Calculated properties

Compound & Theory & Remark & Result \\
\hline
isolated In adatom on clean β-Si3N4(0001) & r²SCAN+rVV10 & the adatom is metastable, as it's lower once it enters or rearranges the surface; the surface is metastable, as it has a lower form & closest N separation at the energetically most favourable adsorption site 2.51 Å; adatom height at the lowest-energy site, relative to the outermost atom of the clean surface 1.33 Å; net Bader charge at the lowest-energy adsorption site 0.64 e; magnitude of the Hirshfeld atomic spin population N↑ − N↓ of the adatom at the minimum-energy site 0.44 μB \\
lone In ad-atom directly on GaN(10-10), with no layer in between & r²SCAN+rVV10 & - & shortest distance to an N atom at the transition state of the lowest-barrier hop 2.54 Å; perpendicular height at the transition state for the most favourable hop, referenced to the clean surface's highest atom 2.04 Å; Bader charge at the saddle point for the most favorable hop 0.45 e; adatom spin moment magnitude (Hirshfeld) at the lowest-barrier hopping saddle point 0.27 μB \\